First-principles data

## an extra Al atom in amorphous GeSe, charge +2, Fermi level at mid-gap, mean over cells' lowest sites
r²SCAN results
remark: not checked against measurements; a learned potential made the glass; charge or spin leaves the guest in some cells
solution energy (against bulk Al): -0.50 eV
solution energy (against a free Al atom): -4.09 eV

## MgAl2O4 in non-crystalline form, one N2 molecule, lowest-energy interstitial site of one cell, centre 2.23 Å from the nearest pristine host atom, shortest contact with the host N···O 2.39 Å
r²SCAN on r²SCAN+rVV10 geometries results
remark: not checked against measurements; a learned potential made the glass; bonds of the glass change
solution energy (from the free gas, negative if bound): 2.18 eV

## interstitial Ni in amorphous Zn2SiO4, in the 0 charge state, mean over the most stable site of each cell
r²SCAN+rVV10 on r²SCAN geometries results
remark: not checked against measurements; a learned potential made the glass; charge or spin leaves the guest in some cells
solution energy (against bulk Ni): 1.35 eV
solution energy (against a free Ni atom): -3.49 eV

## TiSi2 in Cmcm, S interstitial defect (S_i), energetically most favorable site, S supplied by H2S precursor, H2 given off
r²SCAN+rVV10 on rescaled r²SCAN geometries results
remark: not checked against measurements
solution energy (without zero-point energy): 4.98 eV
solution energy (with zero-point energy from r2SCAN): 4.92 eV

## Nb2N in P-31m, Zr on Nb's site
r²SCAN results
remark: not checked against measurements
solution energy (against bulk Zr and bulk Nb): -0.57 eV

## interstitial Cr in a-SiCN:H with 39 at.% H, +3 charge state, Fermi level at the middle of the gap, averaged over supercells using the most stable site in each
HSE06 on r²SCAN geometries results
remark: not checked against measurements; the glass is a bond-switching model; the glass settled further in some cells
solution energy (against a free Cr atom): 2.71 eV

## AuAl2 in Fm-3m, P trapped at a vacancy of Al, P coordination: 4 Au + 6 Al, vacancy E_f included, P ref.: PH3 with H2 evolved, Al ref.: pure element
r²SCAN results
remark: not checked against measurements
solution energy (without zero-point energy): 1.34 eV
solution energy (with zero-point energy): 1.14 eV

## added cobalt atom in densified amorphous SiO2, in the 0 charge state, mean over the most stable site of each cell
DD-PBE0 on r²SCAN geometries results
remark: not checked against measurements; the glass is a bond-switching model
solution energy (against a free Co atom): -0.81 eV

## TiSi in Pnma, Cu substituting for Ti (Cu_Ti), chemical-potential range limited by precipitation of the pure elements or by vacancies forming spontaneously, without other compounds as competing phases
optB86b-vdW on r²SCAN geometries results
remark: not checked against measurements
solution energy (Ti-rich, Cu from bulk Cu): 2.91 eV
solution energy (Si-rich, Cu from bulk Cu): 1.36 eV

## ZrB2 in P6/mmm, Cd substituting for Zr (Cd_Zr), chemical-potential range limited by precipitation of the pure elements or by vacancies forming spontaneously, without other compounds as competing phases
RPBE on r²SCAN geometries results
remark: not checked against measurements; may not be converged with the cell's size
solution energy (Zr-rich, Cd from bulk Cd): 5.52 eV
solution energy (B-rich, Cd from bulk Cd): 2.53 eV

## MoN in Pnma, Sc substituting for Mo (Sc_Mo)
PBEsol on r²SCAN geometries results
remark: not checked against measurements; the perfect host can distort, which makes this less sure
solution energy (against bulk Sc and bulk Mo): -2.49 eV

## amorphous Y2Si2O7, one Kr atom, at one cell's lowest site, centred 2.58 Å from the nearest atom of the undisturbed glass, closest contact Kr to O 2.79 Å
PBE0-D3(BJ) on r²SCAN+rVV10 geometries results
remark: not checked against measurements; a learned potential made the glass
solution energy (from the free gas, negative if bound): 0.60 eV

## WC in P-6m2, Sb interstitial defect (Sb_i)
RPBE on r²SCAN geometries results
remark: not checked against measurements; it pushes an atom of C off its site
solution energy (against bulk Sb): 12.64 eV

## NbC in Fm-3m, Li substituting for Nb (Li_Nb)
optB86b-vdW on r²SCAN geometries results
remark: not checked against measurements; may not be converged with the cell's size
solution energy (against bulk Li and bulk Nb): 2.14 eV

## TiB2 in P6/mmm, Fe substituting for B (Fe_B), chemical-potential range limited by precipitation of the pure elements or by vacancies forming spontaneously, without other compounds as competing phases
PBEsol on r²SCAN geometries results
remark: not checked against measurements; may not be converged with the cell's size
solution energy (Ti-rich, Fe from bulk Fe): 3.17 eV
solution energy (B-rich, Fe from bulk Fe): 4.87 eV

## ZrN in Fm-3m, Be substituting for N (Be_N), chemical-potential range limited by precipitation of the pure elements or by vacancies forming spontaneously, without other compounds as competing phases
PBEsol on r²SCAN geometries results
remark: not checked against measurements
solution energy (Zr-rich, Be from bulk Be): 1.67 eV
solution energy (N-rich, Be from bulk Be): 4.64 eV

## interstitial metal atom, Bi, in a-SiN:H with hydrogen concentration of 20 at.%, +3 charge state, Fermi level at the middle of the gap, averaged over supercells using the most stable site in each
HSE06 on r²SCAN geometries results
remark: not checked against measurements; the glass is a bond-switching model; the guest binds to a flaw of the glass in some cells
solution energy (against a free Bi atom): 2.91 eV

## single Ni interstitial in low-density amorphous SiO2, +1 charge state, Fermi level at the middle of the gap, averaged over supercells using the most stable site in each
DD-PBE0 on r²SCAN geometries results
remark: not checked against measurements; the glass is a bond-switching model
solution energy (against a free Ni atom): -2.11 eV

## TiC in Fm-3m, O interstitial defect (O_i), lowest-energy site, O kicks out C and occupies its site, O coordinated by 6 Ti and 1 C, host C displaced off-lattice, O referenced to H2O with H2 as by-product
r²SCAN+rVV10 on rescaled r²SCAN geometries results
remark: not checked against measurements
solution energy (without zero-point energy): 1.27 eV
solution energy (with zero-point energy from r2SCAN): 1.04 eV

## Mo3Si in Pm-3n, vanadium substituting for Mo
PBEsol on r²SCAN geometries results
remark: not checked against measurements
solution energy (against bulk V and bulk Mo): -0.52 eV

## NiSi2 in Fm-3m, interstitial Cd
PBEsol on r²SCAN geometries results
remark: not checked against measurements; it pushes an atom of Si off its site
solution energy (against bulk Cd): 4.49 eV

## interstitial Ti in amorphous AlN, +4 charge state, Fermi level at the middle of the gap, averaged over supercells using the most stable site in each
r²SCAN+rVV10 on r²SCAN geometries results
remark: not checked against measurements; a learned potential made the glass
solution energy (against bulk Ti): 1.56 eV
solution energy (against a free Ti atom): -3.31 eV

## Mo3Al in Pm-3n, Cu substituting for Al (Cu_Al), chemical-potential range limited by precipitation of the pure elements or by vacancies forming spontaneously, without other compounds as competing phases
r²SCAN results
remark: not checked against measurements
solution energy (Mo-rich, Cu from bulk Cu): 0.45 eV
solution energy (Al-rich, Cu from bulk Cu): 1.47 eV

## RuTi in Pm-3m, Ta substituting for Ti (Ta_Ti)
RPBE on r²SCAN geometries results
remark: not checked against measurements
solution energy (against bulk Ta and bulk Ti): 0.56 eV